DFT results

When tetragonal Zr$_{2}$Cu$_{2}$Pb [P4/mbm] is calculated with DFT (r2SCAN), the net spin moment is 0.00 Bohr magnetons per atom.
When trigonal BaAlSiH [P3m1] is calculated with DFT (PBE), the net spin moment is 0.00 Bohr magnetons per atom.
When Co5ZnAl4 [C2/m] is calculated with DFT (r2SCAN), the net spin moment is 0.00 Bohr magnetons per atom.
When orthorhombic CrAu$_{2}$ [Pnma] is calculated with DFT (r2SCAN), the net spin moment is 0.00 Bohr magnetons per atom.
When Zr3N3SF [Cmcm] is calculated with DFT (r2SCAN), the net spin moment is 0.00 Bohr magnetons per atom.
We ran DFT (r2SCAN) on LaSnSbO6 [P6322] and found that its net spin moment is 0.00 Bohr magnetons per atom.
We ran DFT (r2SCAN) on Li3CaF5 [Cmcm] and found that its net spin moment is 0.00 Bohr magnetons per atom.
We ran r2SCAN+rVV10 on orthorhombic cobalt oxyfluoride [Pca2$_{1}$] and found that its net spin moment is 0.00 Bohr magnetons per atom.